Task: estimate the DFT-LDA result for ordered AuBr₀.₅I₀.₅ (P-42₁m) (0.5 GPa).
Answer: computed direct band gap 1.071 eV

Q: What does r2SCAN0+SOC give for Cd4HgS4Se (R3m)?
A: The computed direct band gap is 2.158 eV.

Task: estimate the r2SCAN+D3(BJ) result for rhombohedral KNbO3 (R3m) (+1% biaxial strain in the (11-20) plane).
Answer: computed direct band gap 3.620 eV

Q: What does DFT-LDA give for Cs₃RbCu₂P₂ (Pm) (biaxial ε_∥ = -3.6%, (100) plane)?
A: The computed direct band gap is 0.914 eV.